{"formula": "zinc-blende SiGe", "sg": "F-43m", "case": "interstitial W, an ordered alloy, charge +1, spin 1/2, about C3v symmetry, nucleus: W with 4 Si at 2.44 to 2.52 Å and 6 Ge at 2.79 to 2.87 Å, part of the defect and with the most spin", "xc": "r²SCAN on HSE06 geometries", "remark": "transition-metal guests' couplings missed their lab check; sensitive to the k-mesh; rough, as it's sensitive to the k-mesh; the orbital term is left out, and may be large; the isotropic part lacks core polarization; in a test radical the isotropic part was over 25% off the all-electron value", "anisotropic ¹⁸³W hyperfine coupling constant b (A∥ = a + 2b) [MHz]": 4.73}